| crystal | symmetry | functional | remark | energy relative to the C2/m ordering with 67% unlike pairs [meV atom⁻¹] |
|---|---|---|---|---|
| CsAgAu₂Se₂ | C2/c | PBEsol+D3(BJ) | doubtful: it includes the strain energy of another functional's geometry | -5.860 |
| Ta₂TiO₆ | Cm | r²SCAN-L | doubtful: it includes the strain energy of another functional's geometry | 0.064 |